DFT results

Within PBEsol, the Ti-Ru-Ga compound Ti4Ru5Ga (space group P4/mmm, tetragonal) is found to have an E_f of -0.71 eV/atom.
Within WC, CsTl2H3F6 (space group C2/m, monoclinic) is found to have an E_f of -2.02 eV/atom.
Ti2CoNi2Si4 (space group P3m1) was studied in SevenNet-0 (machine-learned potential), where its E_f equals -0.63 eV/atom.
La2SeSTe4 (space group Amm2, orthorhombic) was studied in PET-MAD-S 1.6 (machine-learned potential) (remark: doubtful: it includes the strain energy of another functional's geometry), where its E_f equals -1.46 eV/atom.
Within vdW-DF3-opt1, SiGeC3 (space group Cm, monoclinic) (remark: doubtful: it includes the strain energy of another functional's geometry) is found to have an E_f of 0.40 eV/atom.
the V-Co compound V15Co (space group Cmmm, orthorhombic) was studied in MACE-MPA-0 (machine-learned potential), where its E_f equals -0.04 eV/atom.
ordered MgAs0.5P3.5 (space group P1, triclinic) was studied in HSE06, where its E_f equals -0.36 eV/atom.
Within HSE06, an atomically thin sheet of ordered Sn0.5Ge0.5Se (space group P2_1/m, monoclinic) (1L) (remark: doubtful: it includes the strain energy of another functional's geometry) is found to have an E_f of -0.27 eV/atom.
Within HSE06, LaNb2O6 (lanthanum niobium oxide) (space group C2/m, monoclinic) (remark: doubtful: it includes the strain energy of another functional's geometry) is found to have an E_f of -2.99 eV/atom.
CaCrO4 (space group Imma) was studied in SCAN (remark: doubtful: it includes the strain energy of another functional's geometry), where its E_f equals -2.48 eV/atom. Experimentally, CaCrO4 (tetragonal, I41/amd) has a formation enthalpy of -1379 kJ/mol.
PrCu2Si2 (praseodymium copper silicide) (space group I4/mmm, tetragonal) was studied in PBEsol, where its E_f equals -0.61 eV/atom.
AgAlSnSe4 (silver aluminum tin selenide) (space group Imma, orthorhombic) was studied in vdW-DF-cx (remark: doubtful: it includes the strain energy of another functional's geometry), where its E_f equals -0.47 eV/atom.
Within LAK, the Ta-Co-In compound TaCo2In (space group Fm-3m, cubic) (remark: doubtful: it includes the strain energy of another functional's geometry) is found to have an E_f of -0.05 eV/atom.
Ta3Al2C (space group P4132) was studied in r²SCAN, where its E_f equals -0.54 eV/atom.
Ge6SnTe8 (space group R-3, rhombohedral) was studied in N12 (remark: doubtful: it includes the strain energy of another functional's geometry), where its E_f equals -0.04 eV/atom.
Within r²SCAN, ordered LaSe1.5S0.5 (space group Imm2, orthorhombic) is found to have an E_f of -1.99 eV/atom.
the Ba-Pt-Ni-Al compound BaPtNiAl5 (space group Imm2, orthorhombic) was studied in PBEsol, where its E_f equals -0.63 eV/atom.
the Ru-Co-Pt-Al compound RuCo2Pt2Al5 (space group Amm2, orthorhombic) was studied in r²SCAN, where its E_f equals -0.77 eV/atom.
the Sr-Rh-Ag compound Sr4RhAg (space group C2/c, monoclinic) was studied in PET-OMAD-S (machine-learned potential), where its E_f equals -0.18 eV/atom.
kappa-phase Zr9Mo4O3 was studied in BEEF-vdW, where its E_f equals -1.09 eV/atom.
Within HSE06, HfNb2B4 (space group Immm) (remark: doubtful: it includes the strain energy of another functional's geometry) is found to have an E_f of -0.98 eV/atom.
Within PBEsol, the Ta-W-Mo compound TaWMo3 (space group Cm, monoclinic) is found to have an E_f of -0.08 eV/atom.
Within r2SCAN-L, Cs2KInBr4 (cesium potassium indium bromide) (space group I4/mmm, tetragonal) is found to have an E_f of -1.69 eV/atom.
Within SevenNet-l3i5 (machine-learned potential), Rb2TcCl2Br4 (space group I4/mmm, tetragonal) is found to have an E_f of -1.23 eV/atom.